The (11-20) surface of Hf2NiCu3Ga2 in P3m1 (4.1 Å film) was studied in DFT-PBEsol, where its surface energy γ equals 1.87 J/m².

tetragonal Mg3La4Ge(110) surface in P4/mmm (11.1-Å-thick slab) was studied in r2SCAN+SOC (remark: doubtful: it includes the strain energy of another functional's geometry), where its surface energy γ equals 0.81 J/m².

orthorhombic Ir2Rh(001) surface in Immm (8.1-Å-thick slab) was studied in HISS (remark: doubtful: it includes the strain energy of another functional's geometry), where its surface energy γ equals 3.66 J/m².

Within hybrid DFT (HSE06), rhombohedral Ag2ZrCl6(0001) surface in R-3 (17.5-Å-thick slab) is found to have a surface energy γ of -0.01 J/m².

Within vdW-DF3-opt1, cubic Cs2GeBr6(110) surface in Fm-3m (15.1-Å-thick slab) (remark: doubtful: it includes the strain energy of another functional's geometry) is found to have a surface energy γ of 0.18 J/m².

hexagonal Y2ScGa6(10-10) surface in P6/mmm (6.3-Å-thick slab) was studied in hybrid DFT (HSE06) (remark: doubtful: it includes the strain energy of another functional's geometry), where its surface energy γ equals 1.20 J/m².

Within hybrid DFT (HSE06), tetragonal Mg2AuSn(110) surface in P4/mmm (13.8-Å-thick slab) (remark: doubtful: it includes the strain energy of another functional's geometry) is found to have a surface energy γ of 0.64 J/m².

Within DFT (LDA), rock-salt CeO(110) surface (12.2-Å-thick slab) (remark: doubtful: it includes the strain energy of another functional's geometry) is found to have a surface energy γ of 1.94 J/m².

Within BLYP+D3(BJ), cubic ordered RbMg0.5Cd0.5F3(110) surface in Fm-3m (6.0-Å-thick slab) (remark: doubtful: it includes the strain energy of another functional's geometry) is found to have a surface energy γ of 1.16 J/m².

Within hybrid DFT (HSE06), hexagonal ordered ScTe0.5S0.5(11-20) surface in P6_3/mmc (9.5-Å-thick slab) (remark: doubtful: it includes the strain energy of another functional's geometry) is found to have a surface energy γ of 0.91 J/m².

Within DFT (r2SCAN), tetragonal BaGa4(100) surface in I4/mmm (13.6-Å-thick slab) is found to have a surface energy γ of 0.75 J/m².

The (010) surface of Ba2IrO3 in Immm (6.0 Å film) was studied in SG4 (remark: doubtful: it includes the strain energy of another functional's geometry), where its surface energy γ equals 1.17 J/m².

hexagonal Sc3PtGa5(10-10) surface in P-62m (22.9-Å-thick slab) was studied in DFT (r2SCAN), where its surface energy γ equals 1.58 J/m².

Within DFT-PBEsol, the (001) surface of NiV2S4 in C2/m (5.2 Å film) is found to have a surface energy γ of 1.61 J/m².

orthorhombic Pd2P(010) surface in Cmc2_1 (8.3-Å-thick slab) was studied in DFT-PBEsol, where its surface energy γ equals 1.16 J/m².

Within DFT (r2SCAN), orthorhombic BaRu2Ge2(010) surface in Fddd (13.1-Å-thick slab) is found to have a surface energy γ of 1.57 J/m².